Simulation summary

Within r2SCAN meta-GGA, Ti2WAl (space group No. 225) is found to have an electron-phonon coupling constant λ of 0.429 and an electrons' mean free path at 300 K of 4.054 nm.